{"formula": "non-crystalline InGaZnO4", "case": "O atom (neighbours In at 2.08 Å (which has 5 O), In at 2.17 Å (5 O), In at 2.19 Å (5 O), Zn at 2.25 Å (5 O); 2.54 Å from the defect) at an O vacancy (charge +1; the missing O was bonded to 3 In and 1 Ga; nearest metals In at 2.1 Å, In at 2.3 Å, Ga at 2.3 Å, In at 2.5 Å and Ga at 3.4 Å)", "xc": "HSE06 on r2SCAN geometries", "remark": "a learned potential made the glass; it may ionize in a larger cell; this form is never the stable one in HSE06", "site-projected s spin magnetisation (PAW sphere) [electrons]": 0.009, "p component of the local spin magnetization in the PAW sphere [electrons]": 0.020}